Q: What does Hartree-Fock give for Nb substituting for Sn in Ca2SnO4 in Pbam (substitution level 1/4) (remark: doubtful: a hybrid seldom loses a moment, so this one has probably kept a false state from its start)?
A: The total magnetic moment per cell is 0.000 Bohr magnetons and the highest spin moment of any atom is 0.000 Bohr magnetons.